Simulation summary

With RPBE//rev-vdW-DF2, we obtain for cyclo[C(CHC)CCHCHCCH(O)](ads) → CCHCHCC(CHC)CHO(ads) on Ru(10-15) a forward barrier Ea,fwd, referenced to the adsorbed reactant of 0.78 eV.
Calculations on dissociation of adsorbed OH into H* and O* on Mo(110) at an O precoverage of 10.7 nm⁻² (supercell area of 1.12 nm²) with r²SCAN+rVV10//rev-vdW-DF2 (remark: the same calculation in rev-vdW-DF2 missed its lab check on clean surfaces' barriers; the layer has a lower arrangement that the search missed) yield a forward barrier Ea,fwd, referenced to the adsorbed reactant of 1.29 eV and a change in apparent activation energy relative to the clean surface, both measured from the gas phase of 0.70 eV.